DFT results

Pb4CdS3Se2 (I4mm); DFT (LDA) (remark: doubtful: it includes the strain energy of another functional's geometry); formation energy -0.53 eV/atom
Ba2SrFe3O9 (P-3m1); hybrid DFT (HSE06); formation energy -1.99 eV/atom
wurtzite InN; hybrid DFT (HSE06); formation energy 0.07 eV/atom; vs experimental value: formation enthalpy -4.6 kcal/mol (wurtzite, 298 K)
Bi2YInO6 (Pc); rSCAN (remark: doubtful: it includes the strain energy of another functional's geometry); formation energy -2.09 eV/atom